formula  symmetry  system  functional  density of states within about 0.2 eV of the Fermi energy [states/eV per atom]  spin polarization near the Fermi level [%]  largest on-site spin moment [Bohr magnetons]
Gd2B3C2  Cmmm, no. 65  (010) facet, 13.6 Å film  DFT-r2SCAN  0.297  -13.80  7.117